Computed values

With r2SCAN on HSE06 geometries, we obtain for the (N_{O}–N_{O}) defect complex in monoclinic HfO₂ (P2₁/c) (charge -1, spin 1/2, on the O site with 4 Hf at a mean 2.20 Å and the O site with 4 Hf at a mean 2.20 Å, about Ci symmetry, nucleus: Hf with 6 O at 2.04 to 2.26 Å and 1 N at 2.17 Å, 2.17 Å from the atom with the most spin, mean of 2 alike) (remark: this charge is never the stable one; the isotropic part lacks core polarization) an isotropic ¹⁷⁷Hf hyperfine coupling a of 10.1 MHz and an axial ¹⁷⁷Hf hyperfine coupling b (A∥ = a + 2b) of 2.13 MHz.